First-principles data

| formula | space group | theory | result |
|---|---|---|---|
| rock salt YbS | - | PBEsol, quasi-harmonic to first order | α_L (directional mean, 300 K, PBEsol) 13.5 ppm/°C; average linear thermal expansion coefficient from 300 to 1000 K calculated with PBEsol 14.2 ppm/°C; Grüneisen γ (PBEsol, 300 K) 1.48; PBEsol thermal pressure coefficient at 300 K 2.84 MPa/K |
| LaRuB4 | Cmmm | PBEsol, quasi-harmonic to first order | α_L (directional mean, 300 K, PBEsol) 6.0 ppm/°C; average linear thermal expansion coefficient from 300 to 1000 K calculated with PBEsol 7.6 ppm/°C; Grüneisen γ (PBEsol, 300 K) 1.42; PBEsol thermal pressure coefficient at 300 K 3.74 MPa/K |
| Ca2LaAlO5 | P4mm | PBEsol, quasi-harmonic to first order | α_L (directional mean, 300 K, PBEsol) 13.9 ppm/°C; average linear thermal expansion coefficient from 300 to 1000 K calculated with PBEsol 15.3 ppm/°C; Grüneisen γ (PBEsol, 300 K) 2.24 |
| LaHfP2 | R-3m | PBEsol, quasi-harmonic to first order | α_L (directional mean, 300 K, PBEsol) 7.9 ppm/°C; average linear thermal expansion coefficient from 300 to 1000 K calculated with PBEsol 8.5 ppm/°C; Grüneisen γ (PBEsol, 300 K) 1.45; PBEsol thermal pressure coefficient at 300 K 2.59 MPa/K |
| Zr3C2 | Fddd | PBEsol, quasi-harmonic to first order | α_L (directional mean, 300 K, PBEsol) 4.9 ppm/°C; average linear thermal expansion coefficient from 300 to 1000 K calculated with PBEsol 5.9 ppm/°C; Grüneisen γ (PBEsol, 300 K) 1.11; PBEsol thermal pressure coefficient at 300 K 2.40 MPa/K |
| L21 HoCu2In | - | PBEsol, quasi-harmonic to first order | α_L (directional mean, 300 K, PBEsol) 16.0 ppm/°C; average linear thermal expansion coefficient from 300 to 1000 K calculated with PBEsol 16.4 ppm/°C; Grüneisen γ (PBEsol, 300 K) 2.02; PBEsol thermal pressure coefficient at 300 K 4.75 MPa/K |
| Li5Pd4Zn2Ga7 | P-3m1 | PBEsol, quasi-harmonic to first order | α_L (directional mean, 300 K, PBEsol) 20.1 ppm/°C; Grüneisen γ (PBEsol, 300 K) 1.96; PBEsol thermal pressure coefficient at 300 K 5.32 MPa/K |
| Nb2BN | Cmcm | PBEsol, quasi-harmonic to first order | α_L (directional mean, 300 K, PBEsol) 5.8 ppm/°C; average linear thermal expansion coefficient from 300 to 1000 K calculated with PBEsol 7.0 ppm/°C; Grüneisen γ (PBEsol, 300 K) 1.80 |
| Ho3ScAs4 | Pm-3m | PBEsol, quasi-harmonic to first order | α_L (directional mean, 300 K, PBEsol) 10.3 ppm/°C; average linear thermal expansion coefficient from 300 to 1000 K calculated with PBEsol 10.7 ppm/°C; Grüneisen γ (PBEsol, 300 K) 1.50; PBEsol thermal pressure coefficient at 300 K 2.64 MPa/K |
| K2P3 | Fmmm | PBEsol, quasi-harmonic to first order | α_L (directional mean, 300 K, PBEsol) 37.4 ppm/°C; Grüneisen γ (PBEsol, 300 K) 1.46; PBEsol thermal pressure coefficient at 300 K 1.96 MPa/K |
| Mg2Ir5B2As | P4/mbm | PBEsol, quasi-harmonic to first order | α_L (directional mean, 300 K, PBEsol) 8.5 ppm/°C; average linear thermal expansion coefficient from 300 to 1000 K calculated with PBEsol 9.3 ppm/°C; Grüneisen γ (PBEsol, 300 K) 2.07; PBEsol thermal pressure coefficient at 300 K 5.79 MPa/K |
| LiScHf2N4 | I-4m2 | PBEsol, quasi-harmonic to first order | α_L (directional mean, 300 K, PBEsol) 9.6 ppm/°C; average linear thermal expansion coefficient from 300 to 1000 K calculated with PBEsol 10.9 ppm/°C; Grüneisen γ (PBEsol, 300 K) 2.05 |